First-principles data

Formula & Space group & Case & Functional & Remark & Result & experiment \\
\hline
BeGaSiN3 & C222 & - & r2SCAN meta-GGA & - & ρ$_{calc}$ 4.44 g/cm3; energy above the convex hull of competing phases 54 meV per atom; cohesive energy (E$_{coh}$) 5.38 eV/atom & - \\
Fe$_2$O$_3$ & Pnnm, orthorhombic & (100) face & r2SCAN meta-GGA & - & surface energy σ 1.07 J/m^2 & Fe2O3 (R-3c): mean surface energy 1.357 J/m² \\
CsHg$_2$AuSi$_2$Te$_6$ & P$\bar{1}$, triclinic & - & r2SCAN+rVV10 & - & volume per atom 35.4 Å^3/atom & - \\
ScInO$_3$ & R$\bar{3}$, rhombohedral & $\mathrm{H_{i}}$ & the study of a defect in DD-RSH-CAM (with r2SCAN's lattice and size correction) & - & interstitial H donor level below the CBM (DD-RSH-CAM) 0.90 eV; defect acceptor level above the VBM (DD-RSH-CAM) 5.06 eV; distance of the deepest charge transition level from the closer band edge, calculated with DD-RSH-CAM 0.90 eV; formation energy of interstitial H⁺ with the Fermi level at the valence band maximum (DD-RSH-CAM, H$_2$ gas reference) -2.91 eV & - \\
LTA-type zeolite SiO$_2$ & - & - & r2SCAN meta-GGA & - & energy of the self-trapped hole level above the valence band maximum 2.00 eV; self-trapping energy for holes 0.70 eV & - \\
B2 HfCo & - & - & r2SCAN meta-GGA & - & ρ$_{calc}$ 12.39 g/cm3; cohesive energy (E$_{coh}$) 5.96 eV/atom; N(E$_F$) 0.378 per eV per atom & - \\
Li$_3$Sr$_3$MgGa$_5$Al$_8$N$_{16}$ & P1, triclinic & neutral $\mathrm{V_{Ga}}$ & r2SCAN meta-GGA & - & total magnetic moment change ΔM upon vacancy formation 1 Bohr magnetons & - \\
Li$_2$C$_5$O$_5$·2H$_2$O & C2/c, monoclinic & - & r2SCAN+rVV10 & - & shear elastic modulus 10 GPa; elastic modulus (E) 28 GPa & - \\
YCu3Au2 & R3m & (01-12) surface & r2SCAN meta-GGA & - & surface energy σ 1.40 J/m^2 & - \\
WRu$_2$Os & Cmcm, orthorhombic & - & r2SCAN meta-GGA & - & spin polarization of the current (negative for minority spin) 0.00 %; minimum plasma frequency over all directions 4.86 eV; maximum directional plasma frequency ω$_p$,max 7.01 eV; product of bulk resistivity and electron mean free path 7.3 10⁻¹⁶ Ω m²; best-axis resistivity scaling figure of merit ρ$_0$ × λ 4.7 10⁻¹⁶ Ω m²; resistivity–mean free path product along the least favorable axis 10.2 10⁻¹⁶ Ω m² & - \\
NaCl-type MgSe & - & (100) face & r2SCAN+rVV10 & - & IP 5.53 eV & - \\
Mg$_5$InAl$_9$Te$_{20}$ & I$\bar{4}$, tetragonal & (100) face & r2SCAN+rVV10 & - & surface energy σ 0.56 J/m^2 & - \\
CsBa2Ta3O10 & P4/mmm & - & HSE06 hybrid DFT & - & calculated min. direct gap 3.75 eV & - \\
RhAgCdSi & F$\bar{4}$3m, cubic & - & r2SCAN meta-GGA & - & volume per atom 15.7 Å^3/atom & - \\
orthorhombic CoSe$_2$ & - & - & r2SCAN+rVV10 & - & net magnetization 0.33 μB/atom & - \\
Sr$_{11}$CdSn$_{12}$O$_{24}$ & Amm2, orthorhombic & - & HSE06+D3 & - & net magnetization 0.00 μB/atom & - \\
W24N47Cl & C2 & (001) surface & r2SCAN meta-GGA & may be polar & surface energy σ 1.44 J/m^2 & - \\
Cs$_2$HfTe$_3$ & Cmcm, orthorhombic & - & HSE06 hybrid DFT & - & calculated energy band gap 1.59 eV & - \\
Ca$_2$TiO$_3$ & P6$_3$/mmc, hexagonal & - & r2SCAN meta-GGA & - & compression modulus 135 GPa & - \\
Zn$_8$In$_3$Ga$_5$O$_{20}$ & R3m, rhombohedral & start: HSE06 & G0W0@HSE06 & - & minimum direct energy gap E$_g$ from HSE06-based G₀W₀ 3.98 eV; G0W0 offset of the lowest direct gap above the band gap (HSE06 starting point) 0.01 eV & - \\
Y$_2$Zr$_4$C$_3$N$_3$ & P$\bar{3}$m1, trigonal & - & r2SCAN meta-GGA & - & compression modulus 214 GPa & - \\
Cs$_2$Cu$_2$SnS$_4$ & Fddd, orthorhombic & - & r2SCAN meta-GGA & - & compression modulus 15 GPa & - \\
AlTi$_6$O$_3$ & P$\bar{3}$m1, trigonal & - & r2SCAN meta-GGA & - & ρ$_{calc}$ 4.81 g/cm3; energy above the convex hull of competing phases 80 meV per atom; cohesive energy (E$_{coh}$) 5.80 eV/atom; N(E$_F$) 0.30 per eV per atom & - \\
In$_3$Te$_2$ & R$\bar{3}$m, rhombohedral & - & r2SCAN+rVV10 & - & volume per atom 30.2 Å^3/atom & - \\
Ba$_6$Hf$_3$S$_{13}$ & P2, monoclinic & - & r2SCAN+rVV10 & - & ΔE$_f$ -2.14 eV/atom & - \\
Ba$_7$YF$_{17}$ & F$\bar{4}$3m, cubic & - & r2SCAN meta-GGA & - & shear elastic modulus 26 GPa; elastic modulus (E) 70 GPa & - \\
TaFeSi$_2$ & Pbam, orthorhombic & (100) face & r2SCAN meta-GGA & - & surface energy σ 2.31 J/m^2 & - \\
CuAsS$_2$ & Pnma, orthorhombic & - & HSE06 hybrid DFT & - & calculated min. direct gap 1.20 eV; calculated band gap with SOC 1.17 eV & - \\
BaIrO$_3$ & P6$_3$cm, hexagonal & - & r2SCAN meta-GGA & - & ΔE$_f$ -1.83 eV/atom & - \\
Ca$_{23}$GeSb$_8$(BO$_3$)$_8$ & P3, trigonal & (10$\bar{1}$2) face & r2SCAN meta-GGA & may be polar & surface energy σ 1.03 J/m^2 & - \\
Al$_7$As$_3$S$_6$ & F222, orthorhombic & - & HSE06 hybrid DFT & - & calculated min. direct gap 2.59 eV & - \\
Pd$_2$Ta$_5$N$_4$ & P6$_3$/mmc, hexagonal & treated as non-magnetic & r2SCAN meta-GGA & - & ρ$_{calc}$ 14.43 g/cm3; cohesive energy (E$_{coh}$) 7.04 eV/atom; N(E$_F$) 0.353 per eV per atom & - \\